r²SCAN predicts that LiCu2VS4 (space group P-42m) has a bulk modulus B_0 of 28 GPa.

r²SCAN predicts that monoclinic lutetium tungstate (Lu2W3O12) (space group Pm, No. 6) has a bulk modulus B_0 of 18 GPa.

r2SCAN+rVV10 predicts that orthorhombic CdZn2I6 (space group Fdd2, No. 43) has a bulk modulus B_0 of 9 GPa.

r²SCAN predicts that monoclinic YAgO2 (space group P21/c, No. 14) has a bulk modulus B_0 of 120 GPa.

r²SCAN predicts that monoclinic Cs3KHf2O6 (space group P21/m, No. 11) has a bulk modulus B_0 of 44 GPa.

r²SCAN predicts that rhombohedral BaMgSnWO6 (space group R3m, No. 160) has a bulk modulus B_0 of 97 GPa.

r²SCAN predicts that 4H-zinc sulfide (space group P63mc, No. 186) has a bulk modulus B_0 of 78 GPa. In experiments on ZnS (zincblende, F-43m), the bulk modulus is 76 GPa.

r²SCAN gives monoclinic CsRb5BaSi8O20 (space group Pc, No. 7) a bulk modulus B_0 of 39 GPa.

r²SCAN predicts that rhombohedral Y2Mg17 (space group R-3m, No. 166) has a bulk modulus B_0 of 41 GPa.

r²SCAN gives MgAl2TiN4 (space group Pc) a bulk modulus B_0 of 178 GPa.

r2SCAN+rVV10 predicts that tetragonal Na2BaTe (space group I4/mmm, No. 139) has a bulk modulus B_0 of 15 GPa.

r²SCAN predicts that triclinic Li11Ni5Ge4O17F3 (space group P-1, No. 2) has a bulk modulus B_0 of 138 GPa.

r²SCAN predicts that tetragonal Al2SiSe (space group I-42d, No. 122) has a bulk modulus B_0 of 65 GPa.

r²SCAN predicts that cubic HfTi3Ir4GeSb3 (space group P-43m, No. 215) has a bulk modulus B_0 of 171 GPa.

r2SCAN+rVV10 predicts that Mg3ZnO4 (space group Cm) has a bulk modulus B_0 of 131 GPa.

r²SCAN predicts that tetragonal MgGe (space group P4/mmm, No. 123) has a bulk modulus B_0 of 62 GPa.

r2SCAN+rVV10 gives GaPO4 (space group I-4) a bulk modulus B_0 of 27 GPa.

r²SCAN predicts that hexagonal Li2PtAl3O6 (space group P63/mmc, No. 194) has a bulk modulus B_0 of 176 GPa.

r²SCAN predicts that orthorhombic MnCo3 (space group Cmmm, No. 65) has a bulk modulus B_0 of 181 GPa.

r²SCAN gives MgZn7Se8 (space group F-43m) a bulk modulus B_0 of 63 GPa.

PBEsol predicts that trigonal Ta2Nb2V7Ge (space group P-3m1, No. 164) has a bulk modulus B_0 of 204 GPa.

r²SCAN gives monoclinic AlWO4 (space group C2/m, No. 12) a bulk modulus B_0 of 266 GPa.

r2SCAN+rVV10 predicts that Mg3CdPo4 (space group P-3m1) has a bulk modulus B_0 of 46 GPa.

r²SCAN predicts that monoclinic Ta2Mo2O11 (space group C2/m, No. 12) has a bulk modulus B_0 of 62 GPa.